## gaseous AlH2Br, name: bromodihydridoaluminium
ωB97M-V without VV10//ωB97X-D3(BJ) results
permanent dipole moment: 1.21 D

## amorphous InGaZnO₄ (a-InGaZnO₄), O atom (neighbours Ga at 1.85 Å (which has 5 O), In at 2.08 Å (4 O), In at 2.10 Å (6 O); 3.79 Å from the defect) at an O vacancy (charge 0; the missing O was bonded to 3 In and 1 Ga; nearest metals In at 1.9 Å, In at 2.0 Å, In at 2.5 Å, Ga at 2.5 Å and Ga at 2.9 Å), broadening of 1 eV, energy axis shifted so the ZnO peak matches experiment
r2SCAN with a full core hole results
remark: not checked against measurements; a learned potential made the glass
peak absorption cross section at the oxygen K edge (1st peak out of 4): 1.38 Mb
O K-edge XAS peak cross-section (peak 2 of 4): 0.59 Mb
maximum cross-section of the 3rd of 4 peaks in the O K-edge absorption spectrum: 0.56 Mb
absolute height of the 4th of 4 oxygen K-edge XAS peaks: 0.56 Mb

## gas-phase SnCl₃(NiPr₂) fragmenting into SnCl₂(NiPr₂) and atomic chlorine
r2SCAN-D4//ωB97X-D3(BJ) results
remark: not checked against measurements
bond dissociation energy D_0: 3.13 eV

## In_Al defect in the topmost plane of the Al-terminated (110) surface of Al₃Ti
BEEF-vdW on rescaled rev-vdW-DF2 geometries results
remark: the same calculation in rev-vdW-DF2 missed its lab check on pure metals
substitution energy E_sub with InH₃ gas minus 3/2 H₂ as the In reservoir and solid Al as the Al reservoir: -2.00 eV
energy of segregation from the corresponding site 5.4 Å deep to this site (negative if favorable): -0.93 eV

## reaction Cu(hfac)(cod)* → Cu(cod)* + hfac* on Cu(111), cod: 1,5-cyclooctadiene, hfac: hexafluoroacetylacetonate
RPBE//rev-vdW-DF2 results
remark: this method puts whole depositions too far uphill
surface reaction energy ΔE, each adsorbate in its own cell: 0.00 eV

## tantalum (Im-3m), unsupported Ø 1.32 nm nanowire with [100] axial orientation, made, 25 atoms/cell
RPBE on rescaled r2SCAN geometries results
remark: not checked against measurements
energy per atom relative to the bulk crystal at 0 K: 0.825 eV per atom
(E − E_bulk)/A at 0 K (A the nominal surface area): 2.37 J/m^2

## H:Si₀.₅Ge₀.₅(100)-2×1 with both atoms of every dimer singly H-terminated, band of the symmetric N-C stretch of CH3 bonded to N (mixed with the rock of CH3 bonded to N; 3 modes per cell) at the reacting site after the step Si-H* + Hf(NMe2)4 → Si-Hf(NMe2)3* + HNMe2, cell covering 1.2 square nanometres
PBEsol results
remark: one random arrangement of the alloy; the product may have lower forms
harmonic band position averaged over modes with intensities as weights: 952 cm⁻¹

## Ga-doped antipolar orthorhombic Pbca Hf₀.₅Zr₀.₅O₂ with 6.25% Ga on the cation sites and 1.56% charge-compensating O vacancies on the O sites, polar-phase (111) in-plane lattice, ε∥ = +2%, this phase in its lowest-energy epitaxial orientation, single quasirandom Hf₁₅Zr₁₅Ga₂O₆₃ supercell
HSE06 on r2SCAN+rVV10 geometries results
remark: not checked against measurements
offset of the highest occupied level from that of the polar Pca2_1 film, aligned at the anions: -0.04 eV
CBM position referenced to the CBM of the polar Pca21 film, using anion alignment: 0.30 eV

## amorphous HfO₂ with 6.7×10¹⁴ OH/cm², reaction O-H* + HfCp(NMe2)3 → O-Hf(C5H5)(NMe2)2* + HNMe2 (HfCp(NMe2)3 = (cyclopentadienyl)tris(dimethylamido)hafnium) at a full inhibitor layer of methanesulfonic acid (bound by MeSO3H + OH* → CH3SO3* + H2O; 4.2 per nm²), less one molecule per cell,, cell footprint 1.19 nm²
rev-vdW-DF2//r2SCAN+rVV10 results
remark: not checked against measurements; a spectator ligand has slipped on or left its metal; an unconfirmed saddle; one patch of a glass that a learned potential made; the reference layer relaxed to a lower form
ETS − E(separated reactants): 0.83 eV
activation barrier relative to the adsorbed state: 1.57 eV
TS energy on the inhibited surface relative to that on the uninhibited surface, each at its best site: 2.23 eV

## methylated a-SiO₂ representing SiOCH, with surface densities of 2.8 nm⁻² for Si-CH₃ and 1.4 nm⁻² for OH, reaction AsH3 → AsH2* + H* (with the H going to the surface's O, opening one of the surface's Si-O bonds), 10 Pa gas pressure, 1.45 nm² cell
transition-state theory on r2SCAN+rVV10 results
remark: this method missed its lab check on sticking probabilities; a lower path may exist; one patch of a glass that a learned potential made; the product can fall back, so it assumes a further step that takes 1 s; the slab may have a lower form; with estimated vibrations
log10 of the net rate per site in s⁻¹ at 150 °C, ignoring competing reactions: -29.7
log10 of the net rate per site in s⁻¹ at 250 °C, ignoring competing reactions: -26.6
log10 of the net rate per site in s⁻¹ at 350 °C, ignoring competing reactions: -24.5
log10 of the net rate per site in s⁻¹ at 450 °C, ignoring competing reactions: -22.9

## gaseous CH3C(O)NCH2
PBE0-D3(BJ) results
total dipole moment: 2.78 D
highest occupied molecular orbital (HOMO) level: -7.45 eV
theoretical frontier orbital energy gap: 6.01 eV
E_ZPE: 204.2 kJ mol⁻¹
standard molar entropy at 298 K: 319 J/(mol K)

## amorphous Al₂O₃ with 7.2×10¹⁴ OH/cm², diethylzinc adsorbed, 10 Pa gas pressure, 1.11 nm² cell
transition-state theory on ωB97M-V//r2SCAN+rVV10 results
remark: not checked against measurements; one patch of a glass that a learned potential made; the slab has a lower form
log10 θeq of the intact molecule at 250 °C, neglecting reactions: -2.8

## H₂O₂-induced oxidation in water of the Si–Sn linkage in a SiH₂(OH)–SnH₃ cluster representing SiGeSn, reactants plus 3 explicit H2O, etchant conc. 1 M, multistep oxidative route
PBE0-D3(BJ)/SMD//B3LYP-D4 results
remark: this method missed its lab check; the change with temperature is unreliable; a lower path may exist
log10 k (Eyring, per bond, k in s⁻¹, 80 °C, 1 M etchant): 0.4

## zinc-blende indium phosphide, W atom occupying an In lattice site (W(In)), defect density 1e20 cm-3, +1 charge state, 2 unpaired spins, 300 K, BTE-RTA, electron-phonon scattering not included
r2SCAN + T-matrix and Boltzmann transport results
remark: this method missed its lab check on dopants that give free carriers; the defect's scattering is probably a little low; leaves out scattering by the defect's spin or reorientation
phonon frequency at 50% cumulative lattice thermal conductivity: 1.3 THz
Λph at 50% cumulative κph: 440 nm

## amorphous In₂O₃ (a-In₂O₃), O atom (of a hydroxyl; neighbours In at 2.18 Å (which has 5 O), In at 2.19 Å (5 O), In at 2.29 Å (7 O); H at 1.001 Å; 1.0 Å from the defect) at interstitial H (charge +1; as a hydroxyl; nearest metals In at 2.5 Å, In at 2.5 Å, In at 2.7 Å, In at 2.8 Å and In at 2.9 Å)
r2SCAN results
remark: not checked against measurements; a learned potential made the glass; without the cell's charged background, about 0.2 eV higher per unit of positive charge; with the core hole its sign may differ
O 1s XPS binding energy shift (initial-state approximation) referenced to the mean of all O sites in the defect-free film: 0.74 eV
O 1s BE shift (initial state only, same atom, defective minus pristine): 1.27 eV

## F-doped silicon oxide (SiOF) with 7 at.% F (amorphous Si₃₆F₈O₆₈ model), reaction Si-O + H2 → Si-H + H-O of one molecule with one Si-O bond, product of attack on a representative 1.62 Å Si–O bond, attacked Si initially coordinated by 4 O, leaving O by 2 Si at 128° to that bond
r2SCAN+rVV10 results
remark: the glass is a bond-switching model
net atomic charge on the attacked Si (Bader): 3.12 e
AIM charge on the departing oxygen atom: -1.48 e
Bader charge on the attacking H atom of the molecule: -0.65 e
Bader charge of the transferred hydrogen: 0.68 e